1. clean anatase TiO2(101), surface Ti atom (bonded to 5 O, and to O of the adsorbate; 0.9 Å below the adsorbate-free surface's top heavy atom; one of 2 alike) beside intact adsorbed Mo(CO)6, θ = 0.86 nm⁻²: r2SCAN+rVV10 Ti-O bond length (min) 1.78 Å, distance from Ti to its farthest bonded O neighbor 2.03 Å, substrate–adsorbate bond distance d(Ti–O) 2.58 Å